Computed values

Q: What does r2SCANh give for CrO6ScTe (space group P-31c)?
A: The r²SCANh bandgap Eg is 3.62 eV and the Eg,dir − Eg (r2SCANh) is 0.09 eV.

Q: What does r2SCANh give for Mg3NiO4 (space group Pm-3m)?
A: The r²SCANh bandgap Eg is 4.52 eV and the Eg,dir − Eg (r2SCANh) is 0.19 eV.